Relaxed structures from a DFT study of interstitial H near the interface of orthorhombic HfO2(100) on amorphous SiO2

They can include metastable forms and reference structures, such as a clean host or a free molecule. Learned potentials proposed many of the starting structures, and made any amorphous part.

A periodic cell (HHf50O174Si37, charge -1), relaxed in r2SCAN:
262
Lattice="11.2608 0 0 0.0512 11.2991 0 0 0 25.829" pbc="T T T"
O 9.612 7.974 0.015
O 11.162 10.204 0.021
O 6.702 1.045 0.125
O 2.84 5.996 0.216
O 4.906 7.599 0.232
O 9.263 1.895 0.286
O 0.302 6.752 0.321
O 7.21 8.817 0.261
O 4.835 4.129 0.397
O 2.444 10.906 0.38
Hf 2.392 1.854 0.932
Hf 9.012 4.128 0.948
Hf 1.039 4.921 0.911
Hf 3.531 9.288 1.102
Hf 11.233 8.561 1.193
Hf 6.806 10.663 1.249
Hf 5.855 2.778 1.339
Hf 4.593 5.826 1.337
Hf 10.419 0.593 1.413
Hf 8.166 7.367 1.427
O 8.762 10.689 1.719
O 4.213 1.569 1.752
O 10.806 3.71 1.811
O 6.521 6.174 1.894
O 1.836 8.402 1.89
O 1.993 3.415 2.327
O 0.947 1.087 2.428
O 7.648 3.303 2.388
O 5.29 10.062 2.376
O 8.806 5.591 2.58
O 9.873 7.89 2.557
O 6.459 0.995 2.709
O 4.133 7.893 2.657
O 10.999 10.183 2.669
O 3.252 5.556 2.773
O 0.713 6.102 2.937
O 5.266 3.968 2.996
O 7.466 8.683 2.964
O 3.01 10.665 3.011
O 9.756 1.586 3.084
Hf 0.236 2.84 3.547
Hf 4.584 0.514 3.579
Hf 2.405 7.281 3.611
Hf 6.955 5.081 3.7
Hf 9.246 9.657 3.706
Hf 7.931 1.799 3.989
Hf 10.255 6.244 4.008
Hf 5.63 8.602 3.953
Hf 1.266 10.847 3.987
Hf 3.427 4.046 4.16
O 3.447 1.969 4.412
O 10.193 4.195 4.457
O 5.862 6.615 4.471
O 1.256 8.753 4.503
O 8.065 11.05 4.514
O 0.511 1.288 5.005
O 7.348 3.513 5.017
O 1.431 3.618 5.022
O 9.536 8.066 5.035
O 5.054 10.347 5.009
O 2.776 5.823 5.186
O 8.408 5.811 5.226
O 3.93 8.088 5.245
O 10.678 10.331 5.245
O 6.142 1.315 5.29
O 5.033 4.444 5.548
O 0.185 6.476 5.711
O 6.937 8.825 5.687
O 2.477 11.074 5.705
O 9.136 1.987 5.754
H 3.216 3.59 6.142
Hf 2.298 1.913 6.23
Hf 0.089 8.575 6.239
Hf 9.082 4.057 6.253
Hf 4.595 6.387 6.263
Hf 6.838 10.878 6.263
Hf 10.358 0.63 6.583
Hf 5.832 2.886 6.632
Hf 1.415 5.061 6.64
Hf 8.094 7.416 6.574
Hf 3.635 9.68 6.594
O 10.897 3.93 7.147
O 6.417 6.274 7.146
O 1.922 8.522 7.12
O 4.132 1.692 7.179
O 8.654 10.784 7.153
O 0.852 1.148 7.585
O 9.873 7.933 7.623
O 5.407 10.211 7.633
O 7.597 3.433 7.682
O 3.203 5.631 7.702
O 8.763 5.661 7.823
O 4.272 7.963 7.848
O 11.017 10.169 7.793
O 6.522 1.152 7.94
O 1.932 3.387 7.98
O 0.784 6.233 8.319
O 7.515 8.546 8.345
O 9.733 1.724 8.422
O 5.232 3.941 8.391
O 3.081 10.757 8.385
Hf 2.507 7.402 8.844
Hf 9.204 9.713 8.845
Hf 4.728 0.646 8.92
Hf 0.157 2.868 8.937
Hf 6.936 5.21 8.877
Hf 10.187 6.406 9.147
Hf 1.226 10.8 9.114
Hf 7.9 1.92 9.315
Hf 3.415 4.039 9.326
Hf 5.69 8.679 9.266
O 1.218 8.73 9.638
O 5.68 6.575 9.682
O 10.277 4.341 9.815
O 8.234 11.214 9.943
O 3.517 1.951 9.967
O 0.623 1.221 10.102
O 2.718 5.823 10.245
O 9.572 8.144 10.21
O 5.145 10.433 10.232
O 10.673 10.348 10.328
O 7.276 3.707 10.38
O 8.381 5.961 10.372
O 3.874 8.173 10.521
O 6.159 1.458 10.59
O 1.598 3.532 10.631
O 4.636 4.289 11.034
O 11.269 6.545 10.998
O 6.969 8.915 10.965
O 9.116 2.205 11.135
O 2.255 10.816 11.101
Hf 4.454 6.387 11.417
Hf 0.14 8.642 11.402
Hf 2.173 1.56 11.483
Hf 9.013 4.267 11.464
Hf 9.961 0.415 11.647
Hf 6.723 10.928 11.629
Hf 1.237 5.259 11.828
Hf 8.218 7.538 11.813
Hf 5.899 3.042 12.07
O 6.373 6.323 12.143
O 1.826 8.214 12.284
Hf 3.353 9.479 12.255
O 10.813 3.984 12.502
O 0.287 1.477 12.604
O 8.453 11.038 12.564
O 3.019 5.785 12.81
O 3.478 1.006 12.926
O 9.884 8.156 12.858
O 10.981 10.292 12.906
O 8.774 5.786 12.961
O 5.181 10.348 13.043
O 6.097 1.261 13.094
O 4.618 7.712 13.148
O 1.902 3.272 13.242
O 7.465 3.779 13.196
Si 0.288 2.871 13.394
O 7.295 8.229 13.54
O 4.55 3.409 13.568
Si 6.099 7.193 13.553
Si 4.796 0.505 13.736
O 0.808 5.837 13.763
Si 10.332 9.256 13.986
Si 7.813 5.126 14.113
O 2.741 9.852 14.145
Si 2.292 6.103 14.296
Si 3.169 3.494 14.356
O 6.479 5.972 14.603
O 0.339 8.703 14.81
O 11.02 2.688 14.864
Si 1.918 8.905 15.138
O 9.203 9.589 15.103
O 2.897 4.866 15.159
O 2.573 7.419 15.164
O 4.77 0.667 15.368
O 2.844 2.327 15.443
O 8.704 4.951 15.451
O 0.403 0.28 15.952
Si 11.046 1.747 16.174
Si 4.092 1.811 16.326
O 9.512 7.327 16.41
O 5.023 3.151 16.501
O 9.49 1.537 16.571
Si 9.213 8.917 16.591
Si 9.404 5.741 16.688
O 1.848 9.5 16.668
O 10.796 4.984 17.036
Si 0.609 10.434 17.116
O 7.472 3.074 17.24
O 0.56 2.595 17.314
O 7.789 9.114 17.401
O 10.457 9.638 17.37
Si 6.018 3.577 17.7
O 3.679 1.366 17.836
Si 8.652 2.151 17.803
Si 11.045 3.778 18.105
O 6.079 5.147 18.122
O 8.617 5.551 18.074
O 0.949 11.245 18.479
O 7.984 0.943 18.63
O 9.681 3.07 18.666
Si 7.067 8.88 18.865
O 5.563 2.731 19
Si 7.328 5.784 18.979
O 5.45 9.009 19.149
Si 4.257 1.828 19.298
O 0.649 4.284 19.344
O 7.312 7.353 19.288
O 1.24 6.866 19.671
Si 8.409 0.079 19.924
O 7.773 9.922 19.881
Si 0.328 10.905 19.93
O 10.042 11.258 19.958
O 4.728 0.523 20.101
O 0.505 9.323 20.087
O 3.29 2.643 20.332
O 7.472 5.033 20.396
Si 1.147 5.402 20.364
O 3.06 8.7 20.361
Si 1.529 8.196 20.557
Si 4.668 8.743 20.572
O 2.63 5.082 20.883
O 0.973 0.435 21.107
O 5.078 4.342 21.142
O 7.984 0.888 21.23
O 5.146 7.39 21.328
Si 3.568 3.885 21.377
Si 4.688 0.152 21.683
Si 6.571 4.597 21.664
O 0.183 5.483 21.667
O 5.057 9.88 21.664
O 1.098 7.89 22.092
O 7.204 3.241 22.242
O 3.256 0.418 22.315
Si 7.235 1.646 22.407
Si 1.687 0.648 22.526
O 5.747 1.033 22.523
O 6.474 5.742 22.806
Si 0.451 6.587 22.834
Si 5.424 6.98 22.88
O 3.386 3.647 22.972
O 1.391 2.132 23.093
O 4.054 6.629 23.646
O 1.239 10.871 23.638
O 10.34 6.774 23.657
O 6.128 8.184 23.727
O 8.093 1.381 23.754
O 1.595 6.163 23.876
Si 2.508 2.84 24.08
Si 2.805 6.918 24.681
O 3.307 1.733 24.918
O 2.63 8.453 25.143
Si 10.104 6.433 25.247
Si 5.83 8.638 25.236
Si 1.148 11.05 25.229
Si 7.897 1.899 25.25
O 1.843 3.579 25.408
O 10.579 4.777 25.465
O 7.386 3.398 25.581
O 5.165 10.068 25.604
O 0.582 1.222 25.731
O 8.548 5.894 25.789

A periodic cell (HHf50O174Si37, charge +1), relaxed in r2SCAN:
262
Lattice="11.2608 0 0 0.0512 11.2991 0 0 0 25.829" pbc="T T T"
O 9.65 7.981 0.005
O 11.162 10.239 0.033
O 6.71 1.092 0.1
O 2.883 6.016 0.15
O 4.944 7.638 0.192
O 7.247 8.828 0.246
O 9.277 1.914 0.306
O 0.349 6.776 0.321
O 4.87 4.145 0.404
O 2.457 10.908 0.364
Hf 2.406 1.844 0.937
Hf 9.096 4.117 0.956
Hf 1.103 4.981 0.952
Hf 3.536 9.25 1.001
Hf 11.244 8.59 1.182
Hf 6.84 10.691 1.18
Hf 5.891 2.799 1.335
Hf 4.632 5.877 1.267
Hf 10.435 0.618 1.434
Hf 8.207 7.38 1.399
O 8.772 10.687 1.72
O 4.235 1.595 1.777
O 10.899 3.684 1.843
O 6.561 6.192 1.874
O 1.853 8.421 1.869
O 5.35 10.031 2.336
O 7.668 3.325 2.426
O 0.956 1.091 2.463
O 2.062 3.368 2.487
O 3.211 5.594 2.634
O 8.873 5.582 2.574
O 4.158 7.893 2.623
O 9.899 7.905 2.555
O 6.511 0.986 2.667
O 10.998 10.195 2.676
O 0.732 6.113 2.948
O 5.286 4.005 3.021
O 7.493 8.613 3.001
O 3.013 10.674 3.007
O 9.769 1.623 3.12
Hf 4.657 0.381 3.454
Hf 0.272 2.844 3.617
Hf 7.044 5.097 3.637
Hf 2.421 7.33 3.599
Hf 9.238 9.663 3.708
Hf 7.92 1.818 4.01
Hf 3.421 4.136 3.998
Hf 10.277 6.29 4.014
Hf 5.651 8.523 3.95
Hf 1.255 10.841 3.986
O 3.603 1.934 4.492
O 10.321 4.225 4.527
O 5.793 6.486 4.473
O 1.248 8.759 4.499
O 8.053 11.064 4.518
O 0.509 1.298 5.037
O 9.533 8.086 5.047
O 5.051 10.306 4.976
O 7.277 3.571 5.064
O 2.732 5.818 5.1
H 4.316 1.882 5.164
O 1.721 3.508 5.222
O 8.44 5.815 5.193
O 3.924 8.05 5.233
O 10.669 10.35 5.249
O 6.107 1.327 5.278
O 4.658 4.237 5.712
O 0.171 6.512 5.733
O 6.911 8.79 5.684
O 2.449 11.061 5.721
O 9.105 2.024 5.759
Hf 9.079 4.089 6.285
Hf 4.554 6.324 6.278
Hf 0.064 8.61 6.266
Hf 6.805 10.866 6.253
Hf 2.205 1.791 6.363
Hf 10.279 0.625 6.614
Hf 8.085 7.404 6.587
Hf 3.625 9.64 6.591
Hf 5.889 2.918 6.697
Hf 1.35 5.113 6.655
O 4.105 1.757 7.121
O 6.399 6.187 7.1
O 1.908 8.523 7.127
O 10.903 3.936 7.16
O 8.617 10.776 7.15
O 0.788 1.121 7.615
O 9.862 7.932 7.629
O 5.378 10.213 7.616
O 7.64 3.44 7.731
O 3.141 5.627 7.675
O 8.756 5.672 7.816
O 4.261 7.94 7.831
O 10.982 10.172 7.81
O 6.494 1.173 7.924
O 1.967 3.359 7.934
O 0.764 6.226 8.343
O 7.49 8.514 8.329
O 3.05 10.802 8.35
O 9.723 1.725 8.429
O 5.243 3.938 8.427
Hf 4.717 0.647 8.925
Hf 6.934 5.213 8.916
Hf 2.497 7.399 8.867
Hf 9.175 9.701 8.872
Hf 0.158 2.877 8.965
Hf 10.168 6.407 9.178
Hf 1.21 10.774 9.155
Hf 5.673 8.67 9.279
Hf 7.892 1.919 9.353
Hf 3.409 4.024 9.35
O 1.196 8.721 9.642
O 5.664 6.572 9.671
O 10.256 4.332 9.815
O 8.197 11.206 9.919
O 3.498 1.946 9.95
O 0.612 1.217 10.108
O 2.71 5.816 10.24
O 9.552 8.143 10.219
O 5.128 10.442 10.21
O 10.65 10.342 10.345
O 7.264 3.708 10.402
O 8.373 5.959 10.38
O 3.861 8.17 10.503
O 6.138 1.457 10.588
O 1.586 3.531 10.611
O 6.951 8.912 10.948
O 4.618 4.284 11.042
O 11.248 6.538 11.012
O 9.105 2.194 11.143
O 2.241 10.807 11.103
Hf 4.434 6.385 11.428
Hf 0.122 8.634 11.432
Hf 2.165 1.551 11.5
Hf 8.999 4.265 11.492
Hf 6.704 10.926 11.635
Hf 9.968 0.41 11.677
Hf 8.201 7.542 11.837
Hf 1.225 5.258 11.851
Hf 5.886 3.042 12.102
O 6.351 6.333 12.14
O 1.819 8.195 12.273
Hf 3.338 9.472 12.294
O 10.811 3.975 12.499
O 8.441 11.021 12.546
O 0.294 1.474 12.61
O 3.011 5.783 12.819
O 3.479 0.994 12.92
O 9.869 8.159 12.87
O 10.979 10.284 12.919
O 8.755 5.79 12.966
O 5.175 10.344 13.044
O 6.093 1.254 13.097
O 4.598 7.722 13.141
O 1.9 3.271 13.241
O 7.46 3.783 13.204
Si 0.286 2.869 13.409
O 7.269 8.241 13.535
O 4.539 3.405 13.574
Si 6.077 7.198 13.559
Si 4.793 0.5 13.752
O 0.801 5.833 13.77
Si 10.326 9.252 14.009
Si 7.801 5.132 14.133
O 2.719 9.845 14.154
Si 2.285 6.098 14.314
Si 3.161 3.485 14.376
O 6.459 5.977 14.601
O 0.336 8.682 14.81
O 11.002 2.681 14.866
O 9.199 9.603 15.111
O 2.886 4.859 15.169
O 2.574 7.417 15.171
Si 1.906 8.897 15.165
O 4.76 0.66 15.376
O 2.839 2.311 15.447
O 8.697 4.964 15.457
O 0.397 0.28 15.956
Si 11.034 1.745 16.186
Si 4.087 1.806 16.346
O 9.505 7.342 16.401
O 5.017 3.147 16.496
O 9.481 1.538 16.581
Si 9.207 8.931 16.605
Si 9.405 5.759 16.693
O 1.837 9.5 16.683
O 10.799 4.998 17.023
Si 0.603 10.445 17.133
O 7.465 3.082 17.242
O 0.56 2.604 17.305
O 7.782 9.136 17.397
O 10.454 9.646 17.38
Si 6.011 3.59 17.696
Si 8.648 2.166 17.812
O 3.677 1.372 17.858
Si 11.049 3.792 18.094
O 6.075 5.166 18.093
O 8.62 5.569 18.075
O 0.954 11.262 18.486
O 7.981 0.963 18.648
O 9.684 3.09 18.661
Si 7.067 8.902 18.864
O 5.546 2.768 19.007
Si 7.317 5.801 18.961
O 5.453 9.064 19.146
Si 4.253 1.853 19.319
O 0.671 4.302 19.319
O 7.289 7.368 19.271
O 1.25 6.891 19.665
Si 8.418 0.089 19.929
O 7.797 9.925 19.882
Si 0.336 10.937 19.943
O 10.052 11.294 19.971
O 4.743 0.562 20.134
O 0.513 9.357 20.115
Si 1.148 5.422 20.343
O 3.282 2.662 20.359
O 7.458 5.038 20.372
O 3.065 8.723 20.364
Si 1.537 8.219 20.555
Si 4.673 8.781 20.561
O 2.614 5.102 20.914
O 0.988 0.483 21.112
O 7.982 0.882 21.243
O 5.068 4.368 21.163
O 5.175 7.42 21.293
Si 3.561 3.908 21.396
Si 6.574 4.607 21.647
O 0.16 5.5 21.633
Si 4.697 0.176 21.709
O 5.045 9.899 21.681
O 1.109 7.898 22.093
O 7.202 3.253 22.236
O 3.268 0.457 22.352
Si 7.244 1.66 22.406
Si 1.695 0.683 22.53
O 5.764 1.035 22.569
O 6.499 5.759 22.79
Si 0.452 6.586 22.801
Si 5.461 7.003 22.831
O 3.392 3.676 23.004
O 1.4 2.152 23.152
O 4.082 6.67 23.601
O 1.233 10.897 23.637
O 10.358 6.756 23.661
O 6.18 8.196 23.692
O 8.131 1.43 23.752
O 1.602 6.148 23.842
Si 2.534 2.86 24.112
Si 2.817 6.918 24.604
O 3.333 1.748 24.954
O 2.645 8.453 25.104
Si 7.923 1.941 25.238
Si 10.152 6.433 25.245
Si 5.882 8.664 25.186
Si 1.147 11.074 25.22
O 1.895 3.579 25.495
O 10.652 4.785 25.514
O 7.429 3.436 25.62
O 5.209 10.091 25.561
O 0.598 1.241 25.763
O 8.61 5.884 25.804

A periodic cell (HHf50O174Si37, charge -1), relaxed in r2SCAN:
262
Lattice="11.2608 0 0 0.0512 11.2991 0 0 0 25.829" pbc="T T T"
O 8.604 5.868 0.001
O 9.692 7.933 0.027
O 11.151 10.174 0.032
O 6.781 0.986 0.124
O 2.947 5.977 0.124
O 4.946 7.64 0.233
O 7.267 8.802 0.224
O 9.303 1.921 0.313
O 2.427 10.871 0.344
O 0.387 6.721 0.358
O 4.831 4.094 0.773
Hf 2.416 1.757 0.905
Hf 9.086 4.108 0.98
Hf 1.212 4.957 1.044
Hf 3.561 9.331 1.124
Hf 11.276 8.543 1.221
Hf 6.831 10.604 1.286
Hf 5.864 2.594 1.373
Hf 4.601 5.946 1.41
Hf 8.213 7.389 1.405
Hf 10.425 0.59 1.451
O 4.242 1.229 1.542
O 8.812 10.654 1.733
O 10.899 3.735 1.89
O 6.586 6.233 1.898
O 1.897 8.384 1.879
O 2.06 3.254 2.417
O 5.275 9.998 2.39
O 0.921 1.061 2.457
O 7.544 3.375 2.455
O 2.977 5.464 2.547
O 8.862 5.588 2.609
O 9.881 7.907 2.575
O 6.592 0.859 2.692
O 4.182 7.749 2.702
O 11.03 10.172 2.695
O 0.678 6.156 2.982
O 7.468 8.722 2.962
O 3.006 10.622 3.017
O 9.73 1.652 3.096
H 5.115 5.019 3.212
O 5.061 2.787 3.274
Hf 4.604 0.628 3.54
Hf 0.275 2.826 3.619
Hf 2.389 7.264 3.635
Hf 7.054 5.184 3.677
Hf 9.249 9.685 3.715
Hf 3.494 3.922 3.919
Hf 7.877 1.849 4.022
Hf 10.257 6.292 4.044
Hf 5.628 8.623 3.993
Hf 1.291 10.849 3.995
O 3.201 1.753 4.472
O 10.309 4.217 4.542
O 1.237 8.731 4.498
O 5.964 6.64 4.61
O 8.111 11.091 4.572
O 5.024 10.393 5.014
O 0.444 1.301 5.052
O 7.256 3.613 5.068
O 2.786 5.826 5.1
O 9.513 8.086 5.056
O 1.699 3.56 5.198
O 8.455 5.816 5.233
O 6.163 1.326 5.317
O 3.938 8.086 5.26
O 10.669 10.337 5.264
O 4.658 4.245 5.695
O 0.181 6.515 5.748
O 6.933 8.868 5.702
O 9.088 2.038 5.775
O 2.339 10.98 5.814
Hf 4.554 6.335 6.247
Hf 2.256 1.783 6.291
Hf 9.077 4.078 6.293
Hf 0.075 8.611 6.258
Hf 6.819 10.894 6.272
Hf 10.295 0.634 6.593
Hf 1.386 5.114 6.624
Hf 8.052 7.419 6.579
Hf 3.634 9.658 6.607
Hf 5.834 2.894 6.652
O 6.387 6.204 7.143
O 1.911 8.501 7.137
O 4.102 1.733 7.169
O 10.908 3.959 7.168
O 8.624 10.804 7.196
O 0.789 1.137 7.614
O 9.846 7.938 7.627
O 7.604 3.44 7.724
O 3.154 5.64 7.684
O 5.392 10.218 7.657
O 8.746 5.672 7.831
O 10.988 10.17 7.811
O 1.983 3.378 7.923
O 4.264 7.95 7.852
O 6.492 1.17 7.962
O 7.488 8.523 8.349
O 9.721 1.757 8.438
O 5.229 3.94 8.432
O 0.767 6.231 8.353
O 3.063 10.785 8.397
Hf 4.714 0.65 8.938
Hf 0.174 2.884 8.932
Hf 6.921 5.211 8.901
Hf 2.491 7.404 8.856
Hf 9.182 9.707 8.863
Hf 1.204 10.799 9.132
Hf 10.17 6.41 9.158
Hf 7.889 1.933 9.335
Hf 3.408 4.036 9.331
Hf 5.667 8.683 9.282
O 5.665 6.582 9.695
O 1.205 8.736 9.651
O 10.263 4.338 9.822
O 3.501 1.958 9.975
O 8.223 11.222 9.959
O 0.612 1.228 10.111
O 2.715 5.822 10.249
O 9.558 8.145 10.224
O 10.656 10.349 10.341
O 5.123 10.444 10.252
O 7.261 3.712 10.409
O 8.371 5.965 10.385
O 3.86 8.178 10.529
O 6.142 1.462 10.61
O 1.582 3.54 10.613
O 11.255 6.551 11.013
O 6.959 8.925 10.968
O 4.619 4.291 11.055
O 2.239 10.821 11.115
O 9.096 2.209 11.158
Hf 4.442 6.389 11.428
Hf 0.128 8.646 11.418
Hf 2.159 1.562 11.493
Hf 9.004 4.272 11.476
Hf 6.711 10.937 11.646
Hf 9.945 0.421 11.657
Hf 1.226 5.265 11.833
Hf 8.205 7.545 11.825
Hf 5.888 3.049 12.089
O 6.361 6.333 12.154
O 1.816 8.22 12.294
Hf 3.344 9.486 12.267
O 10.808 3.991 12.503
O 0.277 1.483 12.612
O 8.441 11.04 12.579
O 3.004 5.794 12.819
O 3.469 1.013 12.935
O 9.869 8.168 12.87
O 10.975 10.301 12.912
O 8.763 5.795 12.971
O 6.088 1.267 13.115
O 5.17 10.355 13.06
O 1.893 3.279 13.245
O 7.454 3.788 13.215
O 4.605 7.72 13.157
Si 0.278 2.878 13.4
O 7.28 8.241 13.547
O 4.538 3.418 13.585
Si 6.086 7.203 13.563
Si 4.784 0.513 13.753
O 0.792 5.846 13.766
Si 10.32 9.272 13.994
Si 7.802 5.138 14.125
O 2.729 9.86 14.154
Si 2.274 6.113 14.303
Si 3.155 3.503 14.368
O 6.468 5.984 14.614
O 0.325 8.715 14.819
O 11 2.702 14.867
Si 1.904 8.916 15.149
O 9.194 9.619 15.107
O 2.876 4.876 15.167
O 2.555 7.428 15.174
O 4.752 0.675 15.385
O 2.832 2.337 15.457
O 8.698 4.97 15.459
O 0.389 0.3 15.953
Si 11.032 1.766 16.181
Si 4.082 1.826 16.342
O 9.497 7.356 16.408
O 5.018 3.165 16.5
O 9.48 1.557 16.589
Si 9.202 8.947 16.595
Si 9.398 5.77 16.689
O 1.834 9.519 16.675
O 10.794 5.018 17.033
Si 0.598 10.458 17.122
O 0.553 2.622 17.309
O 7.465 3.101 17.251
O 7.776 9.154 17.394
O 10.446 9.662 17.377
Si 6.008 3.608 17.697
Si 8.647 2.184 17.819
O 3.676 1.396 17.859
Si 11.047 3.811 18.1
O 6.069 5.185 18.093
O 8.614 5.58 18.075
O 0.941 11.281 18.476
O 7.977 0.984 18.656
O 9.683 3.108 18.669
Si 7.059 8.917 18.86
O 5.544 2.79 19.01
Si 7.313 5.816 18.963
O 5.444 9.072 19.146
Si 4.251 1.874 19.32
O 0.667 4.32 19.326
O 7.29 7.384 19.265
O 1.24 6.907 19.667
Si 8.409 0.105 19.937
O 7.785 9.943 19.879
Si 0.331 10.949 19.936
O 10.043 11.296 19.966
O 4.743 0.582 20.131
O 0.518 9.37 20.094
O 3.279 2.683 20.354
O 7.45 5.051 20.371
Si 1.157 5.439 20.35
O 3.063 8.723 20.384
Si 1.526 8.23 20.567
Si 4.673 8.792 20.573
O 2.644 5.13 20.87
O 0.977 0.491 21.104
O 5.074 4.362 21.19
O 7.975 0.89 21.253
O 5.199 7.441 21.298
Si 3.555 3.926 21.4
Si 4.688 0.199 21.71
Si 6.581 4.621 21.662
O 0.193 5.5 21.652
O 5.05 9.925 21.674
O 1.067 7.918 22.09
O 7.223 3.266 22.234
O 3.248 0.462 22.328
Si 7.246 1.674 22.426
Si 1.676 0.685 22.534
O 5.753 1.068 22.561
O 6.517 5.784 22.787
Si 0.466 6.591 22.832
Si 5.47 7.026 22.848
O 3.337 3.7 22.992
O 1.362 2.159 23.126
O 4.094 6.676 23.591
O 1.213 10.881 23.617
O 10.373 6.723 23.69
O 6.162 8.226 23.707
O 8.131 1.428 23.759
O 1.642 6.182 23.837
Si 2.483 2.871 24.107
Si 2.851 6.941 24.636
O 3.311 1.742 24.885
O 2.669 8.465 25.127
Si 5.867 8.662 25.222
Si 1.116 11.016 25.211
Si 7.936 1.905 25.27
Si 10.182 6.377 25.285
O 1.875 3.569 25.488
O 10.634 4.745 25.532
O 7.4 3.382 25.641
O 5.212 10.087 25.617
O 0.586 1.193 25.74
